Calculated properties

compound; space group; functional; remark; top optical phonon [cm-1]
Ta6CrRu intermetallic; I4/mmm, no. 139; MACE-MPA-0 (machine-learned potential); without LO-TO splitting; 223
Pt4NiCu4 intermetallic; I4/mmm, no. 139; DFT (PBEsol); without LO-TO splitting; 220